Calculated properties

GAM gives the RbCaBrI2 (010) surface (P21/m) (4.6 Å film) (remark: doubtful: it includes the strain energy of another functional's geometry) a surface energy γ of 0.12 J/m2. HSE03 predicts that niobium molybdenum germanide (NbMoGe4) (C2/m) has a calculated band-gap energy of 0.00 eV.